[r2SCAN+rVV10] bilayer of GaSe-type Ga2SSe (Se-Ga-Ga-S from the bottom) on H-MoTe2 with its upper layer shifted 7/12 of the cell's long diagonal from AbA AbbA stacking, sites lettered from the bottom, anions in capitals, strained to a common lattice, AbA BccB is at 1/3 (remark: not checked against measurements): energy relative to AbA BccB stacking = 13.71 meV per unit cell, van der Waals gap (distance between facing atomic planes) = 3.544 Å, electrostatic potential difference (vacuum above minus vacuum below) = -145.5 mV